Simulation summary

F atom elimination from CHFClI upon gas-phase electron capture to leave the CHClI⁻ anion
functional: ωB97M-V//ωB97X-D3(BJ)
remark: not checked against measurements
thermodynamic energy threshold E_thr at 0 K: 2.91 eV